Computed values

rev-vdW-DF2 predicts that Co(Me-amd)2 adsorbed on Co/Si-terminated CoSi(100) precovered with 2.6 Me-amd per nm² (1.56 nm² cell, Me-amd: N,N'-dimethylacetamidinate) (remark: the surface itself rearranges; the layer rearranges into a higher form than its reference, and a lower one may exist) has a longest C-C bond length in the adsorbate of 1.52 angstrom.